Simulation summary

Sr2InTeS5 in Cmc2_1 / r²SCAN+rVV10 / Sr 4d projected DOS at the Fermi level (states/eV per Sr atom) 0.012 / In 5s projected DOS at the Fermi level (states/eV per In atom) 0.002 / In 5p projected DOS at the Fermi level (states/eV per In atom) 0.004 / Te 5s projected DOS at the Fermi level (states/eV per Te atom) 0.005 / Te 5p projected DOS at the Fermi level (states/eV per Te atom) 0.21 / S 3p projected DOS at the Fermi level (states/eV per S atom) 0.030
Chevrel-phase MnMo6Se8 in R-3 / DFT-r2SCAN / Mn 3d projected DOS at the Fermi level (states/eV per Mn atom) 0.091 / Mo 4d projected DOS at the Fermi level (states/eV per Mo atom) 0.60 / Se 4p projected DOS at the Fermi level (states/eV per Se atom) 0.24
MgTi2Ir2CuAl2 in P-4m2 / DFT-r2SCAN / Ti 3d projected DOS at the Fermi level (states/eV per Ti atom) 1.01 / Ir 5d projected DOS at the Fermi level (states/eV per Ir atom) 0.32 / Cu 3d projected DOS at the Fermi level (states/eV per Cu atom) 0.36 / Al 3p projected DOS at the Fermi level (states/eV per Al atom) 0.36
YScNi2Al in Imm2 / DFT-r2SCAN / Y 4d projected DOS at the Fermi level (states/eV per Y atom) 0.52 / Sc 3d projected DOS at the Fermi level (states/eV per Sc atom) 0.62 / Ni 3d projected DOS at the Fermi level (states/eV per Ni atom) 0.44 / Al 3p projected DOS at the Fermi level (states/eV per Al atom) 0.62
intermetallic Pr2Ni2In in P4/mbm / DFT-r2SCAN / Pr 5d projected DOS at the Fermi level (states/eV per Pr atom) 0.64 / Ni 3d projected DOS at the Fermi level (states/eV per Ni atom) 0.45 / In 5s projected DOS at the Fermi level (states/eV per In atom) 0.045 / In 5p projected DOS at the Fermi level (states/eV per In atom) 0.62
intermetallic Ca3Ag5Ga6 in Immm / DFT-r2SCAN / Ca 3d projected DOS at the Fermi level (states/eV per Ca atom) 0.39 / Ag 4d projected DOS at the Fermi level (states/eV per Ag atom) 0.055 / Ga 4s projected DOS at the Fermi level (states/eV per Ga atom) 0.053 / Ga 4p projected DOS at the Fermi level (states/eV per Ga atom) 0.37
intermetallic Ta5Nb6Rh in Cmmm / DFT-r2SCAN / Ta 5d projected DOS at the Fermi level (states/eV per Ta atom) 0.95 / Nb 4d projected DOS at the Fermi level (states/eV per Nb atom) 0.90 / Rh 4d projected DOS at the Fermi level (states/eV per Rh atom) 0.29
Ti2IrS6 (titanium iridium sulfide) in C2/m / r²SCAN+rVV10 / Ti 3d projected DOS at the Fermi level (states/eV per Ti atom) 0.090 / Ir 5d projected DOS at the Fermi level (states/eV per Ir atom) 0.39 / S 3p projected DOS at the Fermi level (states/eV per S atom) 0.28